DFT results

The 13 non-hydroxyl O atoms (those within 4 Å of the defect) at interstitial H (charge -1; as a hydroxyl; nearest metals Ga at 2.5 Å, Ga at 2.7 Å, In at 2.8 Å, Ga at 3.2 Å and Zn at 3.2 Å) in am-InGaZnO$_{4}$ was studied in r2SCAN (remark: not checked against measurements; a learned potential made the glass; it may ionize in a larger cell; metals trap two of the electrons, and in HSE06 such forms are almost never as stable as charge +1; includes a lasting rearrangement of the glass; without the cell's charged background, about 0.2 eV higher per unit of positive charge), where its average initial-state O 1s core-level binding energy shift relative to the same atoms in the defect-free structure equals 0.05 eV.